First-principles data

1. lanthanum-doped GaN, hexagonal BN-like polymorph with planarity enforced, 16.7% cation-site doping, stress-free, one quasi-random Ga40La8N48 cell: HSE06 on r²SCAN+rVV10 geometries (remark: this method missed its lab check) calculated bandgap (counting any defect levels) 2.31 eV
2. freestanding (101)-oriented Hf0.5Zr0.5O2 thin film 8 cation layers thick, cut from the ferroelectric orthorhombic Pca2_1 phase, polar axis c, Hf and Zr in alternate planes, with 1 × (O replaced by N on the positive face and O replaced by F on the negative face) per 37 Å² cell: r²SCAN+rVV10 (remark: not checked against measurements) fraction of the bulk polar displacement present at the slab centre, along the bulk polar direction 99 %, magnitude of the in-plane cation–anion polar displacement at the film center 0.196 Å, polar cation shift u⊥ w.r.t. anions (film center, toward the + face) 0.208 Å
3. 4H-SiC, interstitial Ru diffusion, path: the lowest for long-range travel within one plane, charge 0: r²SCAN (remark: not checked against measurements) migration energy barrier 1.61 eV
4. lone tungsten adatom at a close-packed W(110) step: transition-state theory on r²SCAN+rVV10 (remark: this method missed its lab check on barriers; the slab's magnetism may be an artefact) edge-diffusion jump rate per path along the base of the step at 25 °C 0.00062 s⁻¹, edge-diffusion jump rate per path along the base of the step at 100 °C 0.84 s⁻¹, edge-diffusion jump rate per path along the base of the step at 250 °C 3100 s⁻¹, edge-diffusion jump rate per path along the base of the step at 400 °C 300000 s⁻¹